YZrTiNi9 in R3m, +2% biaxial strain in the (0001) plane by r²SCAN -> strain normal to the (0001) plane -1.491 %
21H-SiC in P3m1, -3% biaxial strain in the (0001) plane by r²SCAN -> strain normal to the (0001) plane 0.578 %
Sr3Ga3Ge2TaO14 in P321, +1% biaxial strain in the (0001) plane by HSE -> strain normal to the (0001) plane -0.726 %
rhombohedral Cl₆K₂NaY in No. 148, +3% biaxial strain parallel to (0001) by HSE -> strain normal to the (0001) plane -2.591 %
rhombohedral Hg₄MgS₂Se₃ in No. 160, -0.75% biaxial strain parallel to (0001) by r²SCAN -> strain normal to the (0001) plane 0.678 %
hexagonal GeNb₃O₆ in No. 182, +1.6% biaxial strain parallel to (0001) by r²SCAN -> strain normal to the (0001) plane -0.563 %
rhombohedral Cr2Se3 in R-3, -2% biaxial strain in the (0001) plane by GGA-PBEsol -> strain normal to the (0001) plane 1.817 %
BaCu4As2 in R-3m, -0.8% biaxial strain in the (0001) plane by r²SCAN -> strain normal to the (0001) plane 0.500 %
hexagonal Mn₅Si₃ in No. 193, -1% biaxial strain parallel to (0001) by r²SCAN -> strain normal to the (0001) plane 0.624 %
trigonal Sc₆SeTe₈ in No. 156, -1% biaxial strain parallel to (0001) by r2SCAN+rVV10 -> strain normal to the (0001) plane 0.618 %
trigonal S₂TaTe₂W in No. 156, -2.4% biaxial strain parallel to (0001) by r2SCAN+D3(BJ) -> strain normal to the (0001) plane 1.027 %
hexagonal MgPbSSe in No. 187, -0.8% biaxial strain parallel to (0001) by GGA-PBEsol -> strain normal to the (0001) plane 0.485 %
trigonal Hg₃Mg₅S₇Se in No. 156, -1% biaxial strain parallel to (0001) by r²SCAN -> strain normal to the (0001) plane 0.927 %
rhombohedral MoS₂Se₂V in No. 160, -1.6% biaxial strain parallel to (0001) by r2SCAN+D3(BJ) -> strain normal to the (0001) plane 0.820 %
hexagonal AlC₂TiW₂ in No. 194, +1.5% biaxial strain parallel to (0001) by r²SCAN -> strain normal to the (0001) plane -1.088 %
gamma-CMo, +1.5% biaxial strain parallel to (0001) by r²SCAN -> strain normal to the (0001) plane -0.567 %
trigonal SSe₇Sn₂Ta₂ in No. 156, -1.6% biaxial strain parallel to (0001) by r2SCAN+D3(BJ) -> strain normal to the (0001) plane 0.935 %
trigonal Ge₁₀PbSn₅ in No. 156, +2% biaxial strain parallel to (0001) by r²SCAN -> strain normal to the (0001) plane -0.913 %
rhombohedral LaN₂Zr in No. 166, +0.75% biaxial strain parallel to (0001) by r²SCAN -> strain normal to the (0001) plane -0.540 %
rhombohedral C₃HfTa₂V in No. 160, -1% biaxial strain parallel to (0001) by r²SCAN -> strain normal to the (0001) plane 0.723 %
rhombohedral Fe₃Sn₂ in No. 166, -3% biaxial strain parallel to (0001) by GGA-PBEsol -> strain normal to the (0001) plane 1.692 %
Pb4STe3 in R-3m, -1.5% biaxial strain in the (0001) plane by r²SCAN -> strain normal to the (0001) plane 1.597 %
PdS in P63/mmc, +1% biaxial strain in the (0001) plane by GGA-PBEsol -> strain normal to the (0001) plane -1.046 %
rhombohedral Cd₃S₂Te₂Zn in No. 160, +1% biaxial strain parallel to (0001) by HSE -> strain normal to the (0001) plane -0.719 %